Calculated properties

Formula & Space group & Case & Functional & Remark & Result & experiment \\
\hline
Ag2SnS2Se & Cmc21 & (100) surface, 6.1 Å film & PBEsol & - & E$_{vac}$ − E$_{VBM}$ 5.71 eV & - \\
Ba$_{2}$CaTeO$_{6}$ & - & film, in (110) orientation,, ≈12 Å thick, O → Se substitution at the outermost O sites & PBEsol & - & E$_{vac}$ − E$_{VBM}$ 4.83 eV & - \\
Y2RhSi3 & P63/mmc & Ca substituting for Y (next to 12 Si), 1 in 8 & r²SCAN+D3(BJ)-ATM & - & average DOS within approximately ±0.4 eV of the Fermi level 0.303 states/eV per atom & - \\
Au2Si2Sm & No. 139 & - & r²SCAN & - & average DOS within approximately ±0.2 eV of the Fermi level 1.038 states/eV per atom; spin polarization near E$_{F}$ 73.53 %; maximum local spin moment 5.313 Bohr magnetons & - \\
Ca$_{2}$SnO$_{4}$ & Pbam & - & HSE12 & - & calculated largest spacing between adjacent energy levels near the Fermi level 5.006 eV; calculated energy gap between occupied and unoccupied states 5.006 eV & band gap 5.05 eV \\
AgIn$_{5}$ & P4/mmm & - & r²SCAN & - & average DOS within approximately ±0.2 eV of the Fermi level 0.376 states/eV per atom & - \\
ZrS2 & P63mc & Cl substituting for S (site 1 of 2), 1 in 16 & PBEsol & doubtful & total spin magnetic moment of the cell 0.287 Bohr magnetons; maximum local spin moment 0.041 Bohr magnetons & - \\
Zr$_{3}$Ti$_{3}$CoSeS & P$\bar{6}$ & - & LDA & - & calculated bandgap energy 0.00 eV & - \\